Computed values

1. monoclinic IrPt3Si4 (Pm, No. 6): r2SCAN shear modulus μ 89.4 GPa, modulus of elasticity 234 GPa, Poisson's ratio 0.31, density 12.5 g cm⁻³, K 205 GPa, universal anisotropy factor AU 0.34
2. tetragonal Ni8Ru (I4/mmm, No. 139): r2SCAN shear modulus μ 107 GPa, modulus of elasticity 276 GPa, Poisson's ratio 0.29, density 9.58 g cm⁻³, K 221 GPa, universal anisotropy factor AU 0.84
3. monoclinic Ag7Al3La2 (P2/m, No. 10): r2SCAN shear modulus μ 38.5 GPa, modulus of elasticity 101 GPa, Poisson's ratio 0.31, density 7.55 g cm⁻³, K 88.2 GPa, universal anisotropy factor AU 0.06
4. La2InGe2 (P4/mbm): r2SCAN shear modulus μ 34.9 GPa, modulus of elasticity 87.9 GPa, Poisson's ratio 0.26, density 6.73 g cm⁻³, K 59.6 GPa, universal anisotropy factor AU 0.60
5. trigonal MnO6RhTi (P-31c, No. 163): r2SCAN+U shear modulus μ 121 GPa, modulus of elasticity 307 GPa, Poisson's ratio 0.27, density 5.67 g cm⁻³, K 217 GPa, universal anisotropy factor AU 0.41
6. monoclinic Ni3Pt2 (Pm, No. 6): r2SCAN shear modulus μ 90.2 GPa, modulus of elasticity 237 GPa, Poisson's ratio 0.32, density 14.7 g cm⁻³, K 215 GPa, universal anisotropy factor AU 0.78
7. BaO (P63/mmc): r2SCAN+rVV10 shear modulus μ 13.2 GPa, modulus of elasticity 37.1 GPa, Poisson's ratio 0.40, density 5.19 g cm⁻³, K 62.9 GPa, universal anisotropy factor AU 8.6 [lab value: BaO (Fm-3m): shear modulus = 36.7 GPa, bulk modulus = 74.06 GPa (298 K, isothermal); BaO (cubic, Fm-3m): density = 5.992 g/cm³ (single crystal, 298 K); BaO (rock salt, Fm-3m): Poisson's ratio = 0.256 (single crystal, 298 K, Hill average from single-crystal constants, ultrasonic pulse)]
8. tetragonal Ir2MnRu (P4/mmm, No. 123): r2SCAN shear modulus μ 165 GPa, modulus of elasticity 409 GPa, Poisson's ratio 0.24, density 16.3 g cm⁻³, K 264 GPa, universal anisotropy factor AU 0.47